Simulation summary

When hexagonal SrAgBi (space group P6_3mc) is calculated with DFT-r2SCAN, the elastic constant C44 is 21.70 GPa, the Poisson's ratio (Hill average) is 0.228, the longitudinal speed of sound in a polycrystal is 3.033 km/s, the transverse speed of sound in a polycrystal is 1.801 km/s and the elastic Debye temperature is 190.7 K.
We ran PET-OMat-S (machine-learned potential) on trigonal Pd2Ga3 (space group P-3m1) and found that its elastic constant C44 is 24.86 GPa, its highest zone-centre vibration of the computed cell is 205.5 cm⁻¹, its Poisson's ratio (Hill average) is 0.364, its longitudinal speed of sound in a polycrystal is 4.079 km/s, its transverse speed of sound in a polycrystal is 1.886 km/s and its elastic Debye temperature is 246.0 K.
When LiSmTeSe (space group R-3m) (2 + 2 superlattice) is calculated with PET-OMat-S (machine-learned potential), the elastic constant C44 is 14.85 GPa, the Poisson's ratio (Hill average) is 0.272, the longitudinal speed of sound in a polycrystal is 3.298 km/s, the transverse speed of sound in a polycrystal is 1.845 km/s and the elastic Debye temperature is 203.7 K.
We ran PET-OMat-S (machine-learned potential) on tetragonal Y2FeAu (space group P4/mmm) and found that its elastic constant C44 is 24.80 GPa, its highest zone-centre vibration of the computed cell is 182.4 cm⁻¹, its Poisson's ratio (Hill average) is 0.322, its longitudinal speed of sound in a polycrystal is 3.457 km/s, its transverse speed of sound in a polycrystal is 1.773 km/s and its elastic Debye temperature is 214.5 K.
When rhombohedral NbSe2H (space group R3m) is calculated with SevenNet-0+D3(BJ) (machine-learned potential), the elastic constant C44 is 10.36 GPa, the highest zone-centre vibration of the computed cell is 791.3 cm⁻¹ and the Poisson's ratio (Hill average) is 0.376.